Simulation summary

Crystal & Symmetry & System & Functional & Electron effective mass [m0] \\
\hline
Li$_2$O$_6$SbV & R$\bar{3}$ & - & DFT-PBEsol & 1.20 \\
Pb$_3$STe$_2$ & I4/mmm & (001) biaxial strain, ε = +0.8% & DFT (r2SCAN) & 0.20 \\